| Compound | Case | Functional | Remark | Shortest distance from the molecule's H to the surface's Hf [Å] | Q_Bader(adsorbate) [e] |
|---|---|---|---|---|---|
| amorphous HfO2 with 6.7 OH per nm² | SiH4 adsorbed, 1.19 nm² cell | r²SCAN+rVV10 | one patch of a glass that a learned potential made | 2.57 | 0.01 |